DFT results

Calculations on an ordered monolayer of the amine C10H6F17N (R-NH2 → RNH2*, R = 1H,1H,2H,2H-perfluorodecyl) on adsorbate-free MgO(100) (packing density 3.25 molecules/nm², 2 per supercell) with rev-vdW-DF2 yield a number of gauche torsions along the tails, Ng of 1 per cell, an avg. no. of bonds to substrate of 1 per molecule and a mean bond length between adsorbate N and surface Mg of 2.30 Å. With optB88-vdW//rev-vdW-DF2, we obtain for the reaction Ru(Me-amd)2(CO)2* → Ru(CH3NC(CH3)NCH2)(Me-amd)(CO)2* + H* on Ru(10-15) precovered with 1.8 Me-amd per nm² (1.69 nm² cell, Me-amd: N,N'-dimethylacetamidinate) (remark: the same calculation in rev-vdW-DF2 missed its lab check on clean surfaces' barriers) a forward activation barrier from the adsorbed reactant of 0.82 eV and an ETS relative to the gas-phase reactant of -3.28 eV. With HSE, we obtain for a vacancy on the Si site near the interface of SiO2 and relaxed Si0.5Ge0.5 (001) (interface 2, 8.9 Å into the Si0.5Ge0.5 layer, first shell 2 Ge + 2 Si, EF at the VBM (Si0.5Ge0.5), μ_Si from elemental Si) (remark: one site in one model; a nearby site is lower; a lower state of another sort isn't counted; not checked against measurements) a formation energy (q = -3) of 5.63 eV. With collision-limit rate theory on PW6B95-D3(BJ)//ωB97X-D3(BJ), we obtain for the homogeneous gas reaction in which TaH3Cl2 and BH3 swap ligands to yield TaH4Cl and BH2Cl (remark: not checked against measurements; no saddle was found, and the real rate may be far lower; the pair may be trapped as a complex) a log10 of an upper limit on the rate constant (cm³ molecule⁻¹ s⁻¹) at 100 °C in the high-pressure limit of -23.5, a log10 of an upper limit on the rate constant (cm³ molecule⁻¹ s⁻¹) at 200 °C in the high-pressure limit of -20.2, a log10 of an upper limit on the rate constant (cm³ molecule⁻¹ s⁻¹) at 300 °C in the high-pressure limit of -18.1 and a log10 of an upper limit on the rate constant (cm³ molecule⁻¹ s⁻¹) at 400 °C in the high-pressure limit of -16.6.